DFT results

- NbTaNa2O6 (R-3, #148), (11-20) surface, 11.1 Å thick: MACE-MPA-0 (machine-learned potential) surface energy 0.87 J/m2
- double perovskite TaLa2LiO6, (010) surface, 5.8 Å thick: SevenNet-l3i5 (machine-learned potential) surface energy 0.89 J/m2
- Na2MnCl4 (Pbam), (010) surface, 12.0 Å film: MACE-MPA-0 (machine-learned potential) surface energy 0.23 J/m2
- InScO3 (C2/m), (001) surface, 13.1 Å film: DFT (PBEsol) surface energy 0.80 J/m2
- hcp Ag, (0001) surface, 9.6 Å thick: DFT (r2SCAN) (remark: doubtful: it includes the strain energy of another functional's geometry) surface energy 0.89 J/m2 [experiment: Ag (Fm-3m): mean surface energy = 1.14 J/m² (crystal-vapour)]
- RhPb2 (I4/mcm), (101) surface, 11.0 Å film: DFT (PBE) (remark: doubtful: it includes the strain energy of another functional's geometry) surface energy 0.56 J/m2
- Cd5Se2Te3 (Cm), (010) surface, 9.1 Å film: bond-order (force field) surface energy 0.63 J/m2
- Ti5C2N3 (C2/m, #12), (100) surface, 6.7 Å thick: PET-MAD-S 1.6 (machine-learned potential) surface energy 2.16 J/m2
- Al4PAsSb2 (Cm, #8), (010) surface, 4.1 Å thick: MACE-MPA-0 (machine-learned potential) surface energy 0.49 J/m2
- ordered In0.5Ga0.5P (Pmn2_1, #31), (100) surface, 4.0 Å thick: PBEsol+D3(BJ) (remark: doubtful: it includes the strain energy of another functional's geometry) surface energy 0.87 J/m2
- CuTi (P-6m2, #187), (11-20) surface, 7.9 Å thick: MACE-MPA-0 (machine-learned potential) surface energy 1.50 J/m2
- AlCuNi (Cm, #8), (010) surface, 6.8 Å thick: AM05 (remark: doubtful: it includes the strain energy of another functional's geometry) surface energy 2.26 J/m2
- Ga2InSbAs2 (P3m1, #156), (11-20) surface, 8.6 Å thick: DFT (r2SCAN) (remark: doubtful: it includes the strain energy of another functional's geometry) surface energy 0.54 J/m2
- Cr2WP3 (P-6m2, #187), (11-20) surface, 4.7 Å thick: DFT (PBEsol) (remark: doubtful) surface energy 2.44 J/m2
- Mg2CaSb2 (P-3m1, #164), (10-11) surface, 14.2 Å thick: PBE+D3 (remark: doubtful: it includes the strain energy of another functional's geometry) surface energy 0.91 J/m2
- Zr2CaBaO6 (Imm2, #44), (100) surface, 8.8 Å thick: rigid-ion Morse (force field) surface energy 2.01 J/m2